{"compound": "ScCdGaAl", "space_group": "Pmmm", "method": "DFT-r2SCAN", "cell volume per atom [A^3/atom]": 18.4}
{"compound": "ZrVW", "space_group": "P4/nmm", "method": "DFT-PBEsol", "elastic constant C33 [GPa]": 189.4, "elastic constant C44 [GPa]": 24.47, "orientationally averaged unscreened plasma frequency [eV]": 4.937, "ħω_p,ab [eV]": 5.377, "free-carrier plasma energy in the c direction [eV]": 3.912, "ρ × λ (directional average) [10⁻¹⁶ Ω m²]": 7.619}